An isolated 1.08 nm thick (001) slab of Al$_{3}$Zr (space group No. 139) (D0₂₃ structure, symmetric Al-terminated slab of 7 layers, cut 2.14 Å above the next layer containing both Al and Zr) was studied in DFT-r2SCAN, where its electronic density of states at the Fermi energy, N(E$_{F}$) equals 0.438 states/(eV atom). An isolated 1.09 nm thick (0001) slab of TaSi$_{2}$ (space group No. 180) (5-atomic-layer-thick film) was studied in DFT-r2SCAN, where its electronic density of states at the Fermi energy, N(E$_{F}$) equals 0.738 states/(eV atom). Silicon atoms randomly occupying calcium lattice sites in CaSi$_{2}$ (space group No. 166) (18% of Ca sites, equivalent to 6.1 per 100 total lattice sites) was studied in LDA on PBEsol geometries (remark: many defects may have changed form on relaxing; not fully relaxed), where its electronic density of states at the Fermi energy, N(E$_{F}$) equals 0.26 states/(eV atom). A free-standing 0.61 nm diameter [001] nanowire of PdSi (space group Pnma) (12 atoms per repeat, as Pd6Si6) was studied in PBEsol on rescaled r²SCAN geometries, where its electronic density of states at the Fermi energy, N(E$_{F}$) equals 0.625 states/(eV atom).